Computed values

rev-vdW-DF2 run on single Sn atom on freestanding 1H-TaS2 monolayer with an S divacancy formed by removing the top and bottom S atoms of one column, where it lands, in a periodic sheet of 46 atoms finished: adatom-side work function = 5.69 eV
r2SCAN run on 4H-SiC, pair made of interstitial carbon and interstitial carbon, 4H polytype, charge +2, Cs symmetry finished: shortest C–C bond length at the defect = 1.293 Å, total spin magnetic moment = 0 μB
HSE06 run on zircon-type HfSiO4, silicon-on-hafnium antisite defect, charge +1, spin 1/2, about C1 symmetry, nucleus: O with 2 Si at 1.69 to 1.79 Å and 1 Hf at 2.52 Å, 2.64 Å from the atom with the most spin (remark: a lower, rearranged state exists) finished: p-orbital spin population in the atom's PAW sphere = 0.022 electrons
CCSD(T)//ωB97X-D3(BJ) run on unimolecular gas-phase decomposition of PH2(SH) to PH2 + SH (remark: not checked against measurements) finished: energy required to break the bond at T = 0 K = 2.74 eV
rev-vdW-DF2//r2SCAN+rVV10 run on bare platinum(111), reaction MoCp2H2 → MoH2(C5H5)* + C5H5* (MoCp2H2 = bis(cyclopentadienyl)dihydridomolybdenum), 1.07 nm² cell (remark: r2SCAN+rVV10 missed its lab check on barriers; a higher saddle may lie on the way; its electronic state is in doubt; the path was followed in a higher electronic state) finished: ΔE‡ relative to the separated reactants = -2.44 eV
r2SCAN run on 0.781 at.% C-substituted Ge (Fd-3m, impurity density 3.4×10²⁰ cm⁻³), periodic array of neutral dopants, at the undoped r2SCAN lattice (remark: not checked against measurements) finished: computed strain-induced band-gap shift (dopant lattice strain only) = 0.029 eV
HSE06 run on monoclinic Ga2O3, substitutional copper impurity at the gallium site, charge -1, spin 1/2, on the Ga site with 6 O at a mean 2.00 Å, about C1 symmetry, nucleus: O with 3 Ga at 1.85 to 2.07 Å and 1 Cu at 1.99 Å, 1.99 Å from the atom with the most spin finished: smallest-magnitude principal value of the ¹⁷O hyperfine tensor = -30.7 MHz, principal component of A(¹⁷O) with the second-largest magnitude = -30.7 MHz, largest-magnitude principal value of the ¹⁷O hyperfine tensor = -65.6 MHz, core-polarization contribution to the ¹⁷O isotropic hyperfine coupling constant = 8.82 MHz
PBEsol run on diffusion of the O vacancy in bulk corundum Al2O3, charge 0 (remark: not checked against measurements; not relaxed in its magnetic state) finished: activation energy for migration = 4.15 eV
BEEF-vdW + harmonic transition-state theory on rescaled rev-vdW-DF2 geometries and vibrations run on outward diffusion of N at the Mo(110) surface, 1.8 N atoms/nm², from its most stable site up to 2.15 Å deep to that on the surface finished: rate constant at 200 °C expressed as log₁₀(k/s⁻¹) = 10.3, rate constant at 300 °C expressed as log₁₀(k/s⁻¹) = 10.8, rate constant at 400 °C expressed as log₁₀(k/s⁻¹) = 11.1
r2SCAN run on ZnO (P63mc) with Y on 6.25% of the Zn sites (2.6×10²¹ cm⁻³), periodic array of neutral dopants, at the undoped r2SCAN lattice, no spin-orbit coupling (remark: not checked against measurements) finished: Ω_cell × rms electron–dopant matrix element Mkk′ for k and k′ 0.60 Å⁻¹ apart at 1.05 eV from the band edge = 28 eV Å³
ωB97M(2)//PBE0-D3(BJ) run on the gas-phase reaction WF5 + SiH4 → WHF4 + SiH3F (remark: not checked against measurements) finished: ΔH_298K for the reaction = -26.2 kJ/mol
HSE06 (partly with r2SCAN force constants) + T-matrix and Boltzmann transport run on beta-Si3N4 [P63/m], C on Si's site, charge -2, C relaxed off the site, no free-carrier scattering, averaged over directions (remark: the same calculation in r2SCAN missed its lab check on dopants that give free carriers; the defect's scattering is probably a little low; this method makes the pure crystal's conductivity far too high) finished: phononic thermal conductivity at 300 K with 1 × 10¹⁷ defects per cubic centimeter = 204 W/mK, lattice component of the thermal conductivity at 300 K with 1 × 10¹⁸ defects per cm³ = 202 W/mK, phonon thermal conductivity at 300 K and a defect density of 1 × 10¹⁹ cm⁻³ = 182 W/mK, lattice thermal conductivity at 300 K for a defect concentration of 1 × 10²⁰ cm⁻³ = 113 W/mK, κL at 300 K with 1 × 10²¹ defects/cm³ = 47.2 W/mK
ωB97M-V//ωB97X-D3(BJ) run on gas-phase dissociative ionization e⁻ + ZrMe3 → ZrMe2⁺ + CH3 + 2 e⁻ (remark: not checked against measurements) finished: 0 K thermochemical threshold energy = 9.34 eV
HSE06 run on Ge dangling bond (backed by three Ge) with added H near the interface of nitrided GeO2 on Ge(001), 0.9 Å into the Ge from interface 1 (remark: one site in one model; shallow levels aren't counted; a lower structure may be missing) finished: charge state of lowest formation energy over the whole Ge band gap = 0.00 e
r2SCAN run on oxygen vacancy complexed with hydrogen in the vicinity of the interface of amorphous Al2O3 with bixbyite-type In2O3(001), 1.2 Å into the amorphous Al2O3 from interface 1 (remark: one site in one model; a lower structure may be missing; the passivant doesn't stay bonded at the defect; includes a wider rearrangement of the stack; its depth differs with its charge; not checked against measurements) finished: ΔEr (exothermic if negative) for passivation with H2 molecules as the atom source or sink, at εF = midgap of In2O3 (bixbyite) = -1.83 eV
ωB97M-V//ωB97X-D3(BJ) run on gaseous LiI, name: lithium iodide finished: E(cation, optimized) − E(cation, neutral geometry) = -0.20 eV, E(anion, optimized) − E(anion, neutral geometry) = -0.06 eV
r2SCAN+rVV10 run on polar orthorhombic (Pca21) Hf0.5Zr0.5O2 with Mg on 3.12% of the cation sites and compensating vacancies on 1.56% of the O sites, (001) film at +3% biaxial strain, one quasi-random Zr16Hf15MgO63 cell finished: average Born effective charge of Mg = 2.22 e, average Born effective charge of Hf = 5.21 e, average Born effective charge of Zr = 5.28 e, average Born effective charge of O = -2.62 e
HSE06 + Boltzmann transport with a constant mean free path run on zirconium arsenide (Zr3As2) [Pnma], r2SCAN structure, axes b < c < a (remark: the same calculation in r2SCAN missed its lab check; a component's sign depends on the scattering that is assumed) finished: ordinary low-field Hall coefficient RH for B ∥ a at 295 K (negative for electrons) = -1.31 ×10⁻¹⁰ m³/C, low-field Hall coefficient R0 for H ∥ b at T = 295 K = -19.9 ×10⁻¹⁰ m³/C, initial slope dρ_H/dB of the ordinary Hall resistivity at 295 K for B ∥ c (negative if electron-like) = 5.06 ×10⁻¹⁰ m³/C, low-field ordinary Hall constant at 295 K, averaged over field directions (positive if hole-like) = -5.38 ×10⁻¹⁰ m³/C
rev-vdW-DF2 run on D023 HfAl3 [I4/mmm] finished: nearest-neighbour Al-Al distance = 2.819 Å, shortest Al-Hf interatomic distance = 2.820 Å
r2SCAN run on titanium at the coincidence interface of rhodium (111) with silicon-terminated 3C-SiC(111), one solute atom per 0.75 nm², matched at 4:3 surface cells, rotated by 30°, SiC strained by 0.7% and 0.7% (remark: this method missed its lab check; an idealized interface, with no sites tried inside the SiC; the conductor would break within itself first) finished: Δ(2γ_int) per solute atom in the Rice-Wang model, solute on the Rh fracture surface (negative = embrittling) = -0.31 eV, solute-induced change in work of separation, with the solute on the Rh side after fracture = -0.07 J/m²
r2SCAN run on amorphous InGaZnO4, O atom (bonded to 1 In, 1 Ga and 2 Zn; to 1 Ga and 2 Zn without the defect; 1.94 Å from the defect) at an O vacancy (charge +2; the missing O was bonded to 2 In and 1 Zn; nearest metals Zn at 2.0 Å, In at 2.1 Å, In at 2.3 Å, Zn at 2.7 Å and Zn at 3.1 Å) (remark: not checked against measurements; a learned potential made the glass; without the cell's charged background, about 0.2 eV higher per unit of positive charge; with the core hole its sign may differ) finished: ΔEB(O 1s, initial state) with respect to the pristine-film O average = 0.73 eV, initial-state ΔBE(O 1s) vs. the same atom without the defect = 0.36 eV
PBE0-D3(BJ)//ωB97X-D3(BJ) run on the gas-phase dissociative electron attachment e⁻ + Al(SH)2 → Al(SH)⁻ + SH (remark: not checked against measurements) finished: 0 K thermochemical threshold energy = 1.99 eV
r2SCAN + Boltzmann transport with electron-phonon scattering run on A15 RhNb3 (remark: this method missed its lab check on Hall coefficients for a constant mean free path) finished: low-field ordinary Hall constant at 295 K (positive if hole-like) = 0.839 ×10⁻¹⁰ m³/C, phonon-limited μH(295 K) = 2.7 cm² V⁻¹ s⁻¹
LAK on r2SCAN geometries run on a-InZnO (In:Zn = 1:1), O atom (bonded to 1 In and 2 Zn; 3.68 Å from the defect) at interstitial H (charge -1; as a hydroxyl; nearest metals Zn at 2.5 Å, In at 2.6 Å, In at 2.7 Å, Zn at 2.8 Å and In at 2.8 Å) (remark: such values missed their lab check; a learned potential made the glass; it may ionize in a larger cell; metals trap two of the electrons, and in HSE06 such forms are almost never as stable as charge +1; includes a lasting rearrangement of the glass) finished: ¹⁷O quadrupolar coupling constant C_Q = 3.84 MHz